DFT (PBEsol) predicts that CoRh2Se2O2 in Imma has a volume of 13.4 Å³/atom.
DFT (PBEsol) predicts that VPd4Au3 in Fmmm, #69 (-1% (001) biaxial strain) has a computed band gap of 0.00 eV.
GFN1-xTB (tight binding) predicts that TaW8 in I4/mmm, #139 has a volume of 16.6 Å³/atom.
PBEsol+DMFT predicts that ZrRuFeGe in F-43m has a largest long-lived d-shell local moment in the paramagnetic state of 0.097 μB and a max. d-shell μ_inst of 1.678 μB.
TM gives VAu in P4/mmm a net spin moment of 0.00 μ_B/atom.
DFT (PBEsol) predicts that PtNi in Pmmn, #59 ([001] axis strained uniaxially by +1%) has a volume of 13.0 Å³/atom.
DFT-LDA predicts that CaSnC2O6 in R-3, #148 (-1.5% (0001) biaxial strain) has a computed direct band gap of 3.374 eV.
rev-vdW-DF2 predicts that GeSb4Se7 in P-3m1, #164 ([1-100] axis strained uniaxially by +0.5%) has a ΔE vs. the undeformed cell of 0.135 meV per atom and an axial stress under uniaxial loading (tensile positive) of 0.343 GPa.